DFT results

Q: What does HSE give for In2CS (space group R3m)?
A: The theoretical band gap is 0.42 eV.